Computed values

At the r²SCAN level, orthorhombic ordered K0.25Rb0.75F2 [Immm] shows an average distance from K to its 10 nearest neighbors of 2.806 angstrom.